Computed values

Task: estimate the rMS-RPBEl result for ordered Ba₀.₅Sr₀.₅AuGaSn₂ (Amm2) (remark: doubtful).
Answer: density of states within about 0.2 eV of the Fermi energy 0.361 states/eV per atom

Q: What does PBEsol give for ordered GaP₀.₅Sb₀.₅ (R3m) (-1.2% [0001] uniaxial strain)?
A: The density of states within about 0.2 eV of the Fermi energy is 0.041 states/eV per atom, the energy difference ΔE with respect to the unstrained lattice is 1.346 meV atom⁻¹ and the tension-positive uniaxial stress is -1.480 GPa.

Q: What does PBEsol give for MgZnAl (I4mm)?
A: The density of states within about 0.2 eV of the Fermi energy is 0.317 states/eV per atom, the avg. Fermi velocity vF is 11.98 10⁵ m/s, the Voigt–Reuss–Hill shear modulus is 28.65 GPa, the Hill Young's modulus EH is 74.79 GPa, the c11 is 100.3 GPa and the c12 is 45.42 GPa.

Task: estimate the TPSS result for VNb₂W₃ (P4/mmm).
Answer: density of states within about 0.2 eV of the Fermi energy 0.726 states/eV per atom

Task: estimate the LDA result for molybdenum diarsenide (MoAs₂) (C2/m) ((001) biaxial strain, ε = +0.8%).
Answer: density of states within about 0.2 eV of the Fermi energy 0.392 states/eV per atom

Task: estimate the r2SCAN result for NiZnGa (P4₂/mmc).
Answer: density of states within about 0.2 eV of the Fermi energy 0.370 states/eV per atom, orientationally averaged unscreened plasma frequency 6.398 eV, Drude plasma frequency for light polarized in the basal plane 6.791 eV, c-axis unscreened plasma energy 5.528 eV, ρ0λ averaged over transport directions 10.29 10⁻¹⁶ Ω m² and ρλ perpendicular to the c-axis 9.463 10⁻¹⁶ Ω m²

Q: What does HSEsol give for ReIr₅ (Cmmm) (under biaxial strain of +3% in the (001) plane, other dimensions fixed)?
A: The density of states within about 0.2 eV of the Fermi energy is 0.597 states/eV per atom, the energy difference ΔE with respect to the unstrained lattice is 69.99 meV atom⁻¹ and the average of the two in-plane principal stresses (tension taken as positive) is 24.90 GPa.

Q: What does LDA give for Ti₂CuNi₃Al₂ (P-4m2)?
A: The density of states within about 0.2 eV of the Fermi energy is 0.705 states/eV per atom.

Q: What does PBEsol give for PtZn₃ (P6₃/mmc)?
A: The density of states within about 0.2 eV of the Fermi energy is 0.300 states/eV per atom, the Voigt–Reuss–Hill shear modulus is 46.10 GPa, the Hill Young's modulus EH is 125.3 GPa, the c11 is 210.1 GPa, the c12 is 122.3 GPa and the c13 is 113.0 GPa.

Q: What does HSE06 give for HfAg₂ (P6/mmm)?
A: The density of states within about 0.2 eV of the Fermi energy is 0.527 states/eV per atom, the avg. Fermi velocity vF is 5.834 10⁵ m/s, the Voigt–Reuss–Hill shear modulus is 43.21 GPa, the Hill Young's modulus EH is 114.8 GPa, the c11 is 196.2 GPa and the c12 is 93.11 GPa.

Q: What does r2SCAN give for MgNb2B6 (P6/mmm)?
A: The density of states within about 0.2 eV of the Fermi energy is 0.152 states/eV per atom, the Voigt–Reuss–Hill shear modulus is 237.2 GPa, the Hill Young's modulus EH is 541.5 GPa, the c11 is 616.2 GPa, the c12 is 76.50 GPa and the c13 is 108.8 GPa.

Task: estimate the r2SCAN result for La₂Pd₂GeAs (P-6m2).
Answer: density of states within about 0.2 eV of the Fermi energy 0.523 states/eV per atom